HSE06 run on monoclinic Ca1 Cd1 O6 Sr4 (C2/m) finished: formation energy = -2.50 eV per atom
r²SCAN run on rhombohedral La2 Ni1 Si1 (R3m) finished: formation energy = -0.53 eV per atom
LDA run on orthorhombic Al2 Ba1 S2 Se2 (Cccm) finished: formation energy = -1.45 eV per atom
PBEsol run on orthorhombic In2 P1 S6 Sb1 (Pmn2₁) finished: formation energy = -0.38 eV per atom
HSE06 run on orthorhombic Cl1 H4 Na5 (Immm) finished: formation energy = -0.53 eV per atom
PBEsol run on tetragonal Nb1 O6 Pb2 Sc1 (P4/mmm) finished: formation energy = -2.35 eV per atom
revTPSS run on rhombohedral Pd3 Te2 (R32) finished: formation energy = -0.33 eV per atom
LDA run on NbInSn (Cmcm) (remark: doubtful: it includes the strain energy of another functional's geometry) finished: formation energy = -0.04 eV per atom
HSE06 run on tetragonal As3 Ga2 In2 Sb1 (P4mm) finished: formation energy = -0.01 eV per atom
RPA@r²SCAN run on tetragonal As1 Ca1 Na1 O4 (I4̄) finished: formation energy = -2.19 eV per atom
HSE06+D3(BJ) run on monoclinic S1 Sb2 Se1 Te1 (P2₁/m) finished: formation energy = -0.23 eV per atom
WC run on monoclinic Au1 Ga1 Se2 (C2) finished: formation energy = -0.29 eV per atom
r²SCAN run on monoclinic Na2 S1 Se3 Sn1 Zn1 (Cm) finished: formation energy = -0.88 eV per atom
r²SCAN+rVV10 run on monoclinic B2 O4 Pd1 (C2/c) finished: formation energy = -1.86 eV per atom
PBEsol run on monoclinic F8 Sn1 Sr2 (C2/m) finished: formation energy = -3.31 eV per atom
revTPSS run on Sc2GeTe (R3m) finished: formation energy = -1.05 eV per atom
r²SCAN+rVV10 run on tetragonal Al1 Ni2 Ta1 (P4/mmm) finished: formation energy = -0.43 eV per atom
PBEsol+SOC run on tetragonal Ag2 Au1 Pt1 (P4mm) (remark: doubtful: it includes the strain energy of another functional's geometry) finished: formation energy = 0.02 eV per atom
optPBE-vdW run on orthorhombic Mo2 Nb1 Si8 W1 (Pmmm) finished: formation energy = -0.31 eV per atom
PET-OMat-S (machine-learned potential) run on Co2HfGe2 (I4/mmm) finished: formation energy = -0.40 eV per atom
WC run on ScInGaAl (Pmmm) (remark: doubtful: it includes the strain energy of another functional's geometry) finished: formation energy = -0.43 eV per atom
LDA run on monoclinic As2 Ba1 (P2₁/m) (remark: doubtful: it includes the strain energy of another functional's geometry) finished: formation energy = -0.80 eV per atom
LDA run on orthorhombic B2 C2 Mg1 (Pnnm) finished: formation energy = -0.05 eV per atom
LDA run on rhombohedral Al3 Ga2 P2 Sb3 (R3m) (remark: doubtful: it includes the strain energy of another functional's geometry) finished: formation energy = -0.22 eV per atom